Computed values

formula  space group  case  theory  remark  result
Ge1 Pt2 Sn1  Pmmn  (100) surface plane, 6.0 Å thick film  r²SCAN  -  surface formation energy 1.1 J/m^2
Pb3SnSSe3  Amm2  neutral Se vacancy (next to 4 Pb and 2 Sn), 32-atom cell, from the pure elements  LAK  doubtful: it includes the strain energy of another functional's geometry  E_form 2.0 eV
As1 Hf1 Mg1 Pt2 Sb1  Fdd2  -  PET-OMAD-S (machine-learned potential)  -  polycrystalline transverse sound velocity 1.930 km s⁻¹; Debye characteristic temperature from elastic data 237.8 K
Hf3 N6 Ta1 Zr2  P3m1  neutral Ta_Hf center (site 3 of 3), 48 atoms/cell  HSE06  -  DOS within ~0.4 eV of EF 0.216 states/eV per atom
TiPd  -  (100) film, about 11 Å thick, with Au for the outermost Pd  LDA  -  E_vac − EF 4.9 eV
As1 Se2  C2/m  free-standing 2D crystal, thickness of 2 layers  rVV10  -  hole conductivity effective mass (directional harmonic mean) 0.303 m_0
Mn1 O8 Sc2 Te1  Cmmm  -  PBEsol+DMFT  -  highest long-lived on-site d-electron moment in the paramagnetic (PM) phase 2.995 μB; largest instantaneous d-shell magnetic moment 3.189 μB
I6 K1 Rb1 Sr2  R3  neutral Ar_i center, pure-element reservoirs, 30-atom supercell  AM05  doubtful: it includes the strain energy of another functional's geometry  E_form 0.5 eV